| compound | space group | system | theory | remark | result |
|---|---|---|---|---|---|
| zinc-blende GaP | F-43m | neutral Ga vacancy, 32-atom cell | GGA-PBEsol | doubtful: the moment doesn't fit the electron count, so bands are partly filled on this k-mesh | total spin moment per cell 1.889 Bohr magnetons; maximum spin magnetic moment on a single atom 0.150 Bohr magnetons |
| In4Se3S | Cm, No. 8 | atomically thin sheet, thickness 1 layer | PBE+D3(BJ) | doubtful | electron affinity 4.36 eV |
| AgInTeSe | Pmm2, No. 25 | - | GGA-PBE | - | G_H 13.33 GPa; Hill-averaged Young's modulus 36.06 GPa; ΔH_mix relative to AgInTe2 (P-4m2) and AgInSe2 (P-4m2) 10.57 meV per atom; isotropic Poisson ratio (VRH) 0.352; v_L (polycrystal) 3.251 km/s; polycrystalline shear wave velocity 1.552 km/s |
| Nb2C (niobium subcarbide) | P-3m1, No. 164 | (10-10) face, film thickness 8.1 Å | GGA-PBEsol | - | workfunction 3.32 eV |
| HfSSe | P21/m, No. 11 | atomically thin sheet, thickness 1 layer | r2SCAN+D3(BJ) | - | average nearest-neighbor distance 2.574 Å; vertical height h between the lowest and highest atoms 3.171 Å; unit-cell edge length a 3.691 Å; cell length b 6.380 Å |
| Sb2Se2Te | R3m, No. 160 | atomically thin sheet, 3-layer | r2SCAN+D3(BJ) | - | theoretical E_gap 0.16 eV |
| GaAlNAs | P3m1 | (11-20) surface, 7.0 Å film | GGA-PBE | - | γ_surf -0.05 J m-2 |
| ZrTiSi2 (0 1 0) | Pmc21, No. 26 | film thickness 10.4 Å | GGA-PBE | - | workfunction 3.76 eV |
| AgCu6 (0 0 1) | C2/m, No. 12 | film thickness 11.5 Å | r²SCAN | - | near-Fermi-level density of states (DOS, window half-width ≈ 0.2 eV) 0.265 states/eV per atom |
| In5Al3P7As | Cm, No. 8 | Pb on the In site (site 1 of 4), 20% Pb-doped | GGA-PBE | doubtful | total spin moment per cell 0.225 Bohr magnetons; maximum spin magnetic moment on a single atom 0.043 Bohr magnetons |
| MgCdZn2Si2O8 | C2/m, No. 12 | - | PBE+D3(BJ) | - | CBM effective mass 0.31 m0 |
| TaMnIrAl | F-43m | (110) surface, 6.4 Å film | LDA | doubtful | γ_surf 2.91 J m-2 |